orthorhombic InPd2 (space group Pnma) / TASK (remark: not checked against measurements) / ballistic conductance per area (across the (001) plane): 0.672 ×10¹⁵ S/m² / ballistic conductance per area (across the (100) plane): 0.447 ×10¹⁵ S/m² / ballistic conductance per area (across the (010) plane): 0.609 ×10¹⁵ S/m² / ballistic conductance per area (across the (110) plane): 0.558 ×10¹⁵ S/m² / ballistic conductance per area (across the (101) plane): 0.504 ×10¹⁵ S/m² / ballistic conductance per area (across the (011) plane): 0.663 ×10¹⁵ S/m²
RuTi (space group Pm-3m), Si migration by the vacancy mechanism, on Ti's site, paired with a vacancy of Ti / DFT-r2SCAN (remark: this method missed its lab check; an upper bound) / activation energy of diffusion at a fixed vacancy concentration: 2.73 eV
gas-phase dissociation Hf(allyl)(NMe2)3 → Hf(NMe2)3 + allyl / r²SCAN-D4//ωB97X-D3(BJ) (remark: not checked against measurements) / bond dissociation energy at 0 K: 2.75 eV
NO on GaN(0001) with 75% of top Ga sites capped by NH2 and 25% by NH3, molecularly adsorbed at 0.95 per nm² / r²SCAN+rVV10 (remark: the slab has an unscreened polarization field) / net Bader charge on the adsorbate: -0.10 e / vacuum level shift on adsorption: 0.20 eV / magnitude of the adsorbate's Hirshfeld spin moment: 0.98 μB
a layer of atomic O on the N-terminated ε-TaN(10-11) surface, 9.5 O atoms/nm² / BEEF-vdW on rescaled rev-vdW-DF2 geometries (remark: the same calculation in rev-vdW-DF2 missed its lab check on pure metals; the layer reconstructs the surface, and other reconstructions may be lower; metastable, as a structure with a displaced host atom lies lower) / mean adsorption energy per O atom (O taken from gaseous H2O minus H2, negative if exothermic): -1.32 eV
initially bare Mo(100), then modified (added N: 2.5 per nm²), recoil ejection of N from the surface, kick along the outward normal to the N atom, which has 5 N-Mo bonds to the surface and is outermost, 0.79 nm² cell at 0 K / r²SCAN+rVV10 on r²SCAN geometries (remark: the same calculation in r2SCAN missed its lab check on differences between elements' cohesive energies; r2SCAN probably overstates the slab's magnetism) / frozen-atom removal energy (to take neutral N far away with every atom frozen): 7.79 eV
Ga dangling bond with N_3 back-bonding and an added H, near the SiO2/Al0.25Ga0.75N interface on the polar faces, cation-polar (0001) Al0.25Ga0.75N/SiO2 interface #1, site 0.6 Å into Al0.25Ga0.75N / DFT-r2SCAN (remark: one site in one model; a lower structure may be missing; not checked against measurements) / passivation reaction energy (negative if exothermic) exchanging atoms with H2 molecules (Fermi level at mid-gap of Al0.25Ga0.75N): -0.12 eV
AlAs (space group F-43m) doped with Sn to 1.4×10²¹ cm⁻³ (6.25% substitution of Al), periodic charge-neutral doping, pristine r2SCAN lattice constants, SOC not included / HSE06 on r²SCAN geometries (remark: not checked against measurements; unreliable, as the coarse k-mesh may polarize the carriers falsely) / spin splitting of the valence band edge (minority minus majority): 0.010 eV / spin splitting of the conduction band edge (minority minus majority): 0.105 eV